the (1 0 1) SrMnSb2 surface (P4/nmm, No. 129) (d_slab = 12.2 Å) was studied in HSE06 (remark: not the ground state; doubtful: it includes the strain energy of another functional's geometry), where its surface energy equals 0.8 J m⁻².

the (1 1 0) Mn4Co3Ni surface (P4/mmm, No. 123) (d_slab = 6.0 Å) was studied in MACE-MPA-0 (machine-learned potential), where its surface energy equals 1.9 J m⁻².

Within BLYP, the (0 1 0) SrCaAuAl surface (Amm2, No. 38) (d_slab = 8.7 Å) (remark: doubtful: it includes the strain energy of another functional's geometry) is found to have a surface energy of 0.6 J m⁻².

Within MACE-MPA-0 (machine-learned potential), the (1 0 1) YSc4Pd5 surface (P4/mmm, No. 123) (d_slab = 9.8 Å) is found to have a surface energy of 1.3 J m⁻².

Within LDA, the (1 1 0) YAgCuIn surface (F-43m, No. 216) (d_slab = 7.1 Å) (remark: doubtful: it includes the strain energy of another functional's geometry) is found to have a surface energy of 1.4 J m⁻².

Within r²SCAN+rVV10, the (0 0 1) scheelite-type lutetium phosphate surface (d_slab = 8.2 Å) is found to have a surface energy of 1.1 J m⁻².

Within PBEsol, the (0 0 1) BaPtGe surface (P213, No. 198) (d_slab = 13.5 Å) is found to have a surface energy of 1.0 J m⁻².

the (11-20) BaSbAsO6 surface (P312, No. 149) (d_slab = 5.1 Å) was studied in r2SCAN, where its surface energy equals 0.8 J m⁻².

The (100) surface of Ta2NbMo5 (I4/mmm) (6.7 Å film) was studied in PBEsol, where its surface energy equals 3.1 J m⁻².

Within SOGGA, the (0 1 0) CuGa2AsSe2 surface (Cmc21, No. 36) (d_slab = 10.3 Å) (remark: doubtful: it includes the strain energy of another functional's geometry) is found to have a surface energy of 0.4 J m⁻².

Within HSE06, the (0 1 0) LaZn2GaGe surface (Imm2, No. 44) (d_slab = 8.6 Å) (remark: doubtful: it includes the strain energy of another functional's geometry) is found to have a surface energy of 0.9 J m⁻².

Within PBEsol, the (0 0 1) RuCoAl surface (Cmcm, No. 63) (d_slab = 10.6 Å) is found to have a surface energy of 2.1 J m⁻².

Within r²SCAN+SOC, the (10-10) surface of Ca2RhZn3 (P63/mmc) (4.6 Å film) (remark: doubtful: it includes the strain energy of another functional's geometry) is found to have a surface energy of 0.8 J m⁻².

the (11-20) ordered InP0.75Sb0.25 surface (R3m, No. 160) (d_slab = 6.4 Å) was studied in PBEsol, where its surface energy equals 0.6 J m⁻².

the (1 0 0) CdC4N2H4Cl2 surface (C2/m, No. 12) (d_slab = 5.8 Å) was studied in MS-B86bl (remark: doubtful: it includes the strain energy of another functional's geometry), where its surface energy equals 0.0 J m⁻².

the (1 0 0) Fr5AuBr4 surface (I4/mmm, No. 139) (d_slab = 7.8 Å) was studied in PET-MAD-S 1.6 (machine-learned potential), where its surface energy equals 0.2 J m⁻².

The (100) surface of CaIrB (C2/m) (10.4 Å film) was studied in PBEsol, where its surface energy equals 2.0 J m⁻².

The (10-10) surface of CoAl5 (P-3m1) (4.9 Å film) was studied in LDA+SOC (remark: doubtful: it includes the strain energy of another functional's geometry), where its surface energy equals 1.2 J m⁻².

The (1 0 0) facet of indium phosphate (InPO4) (I-4, No. 82) (d_slab = 5.2 Å) was studied in HSE06 (remark: doubtful: it includes the strain energy of another functional's geometry), where its surface energy equals 0.4 J m⁻².

Within r2SCAN, the (1 0 0) Fe7Si surface (I4/mmm, No. 139) (d_slab = 9.8 Å) (remark: doubtful: it includes the strain energy of another functional's geometry) is found to have a surface energy of 2.3 J m⁻².

Within LDA, the (0 0 1) SrMgAu surface (Pnma, No. 62) (d_slab = 13.4 Å) (remark: doubtful: it includes the strain energy of another functional's geometry) is found to have a surface energy of 1.0 J m⁻².

the (1 0 0) HfZr2CN2 surface (I4/mmm, No. 139) (d_slab = 9.7 Å) was studied in MS0 (remark: doubtful: it includes the strain energy of another functional's geometry), where its surface energy equals 3.0 J m⁻².

Within HSE06, the (0 0 1) Cs2BaI4 surface (C2/m, No. 12) (d_slab = 9.3 Å) is found to have a surface energy of 0.1 J m⁻².

The (010) surface of ZnAl3 (C2/m) (7.0 Å film) was studied in r2SCAN, where its surface energy equals 1.0 J m⁻².